First-principles data

crystal	system	functional	remark	result
Mo(110) with no preadsorbed species	gain peak (mostly the antisymmetric deformation of CH3 bonded to three Mo) in the infrared difference spectrum (after less before, reacting groups only, field normal to the surface, 20 cm-1 line width) of the step Pt(MeCp)Me3 → Pt(MeCp)Me2* + Me*, 1.1 nm² surface cell	r2SCAN+rVV10	such values missed their lab check in r2SCAN+rVV10; other bonds also changed, which the equation doesn't show; the product may have lower forms	harmonic wavenumber 1232 cm-1
H diffusion along the Σ17 (410)[001] symmetric tilt grain boundary in fcc Cu	-	RPBE	the same calculation in r2SCAN missed its lab check	Q along [001] (formation + migration) 0.15 eV; Q along [1-40] (formation + migration) 0.47 eV; activation energy difference relative to bulk diffusion, along the easiest direction -0.16 eV; Ea,gb(min) − Ea,bulk + ΔE_seg -0.38 eV